r²SCAN predicts that an added carbon atom in amorphous Ir45Ta55 (one cell, ground-state site, nearest neighbors Ta at 2.16, 2.17, 2.17, 2.18, 2.21 and 2.22 Å) (remark: a learned potential made the glass) has a C vib. freq. (lowest of 3, fixed host) of 594 cm^-1, a second-highest of the three vibrational frequencies of C in the frozen host of 621 cm^-1 and a wavenumber of the highest of three localised carbon modes in a rigid host of 681 cm^-1.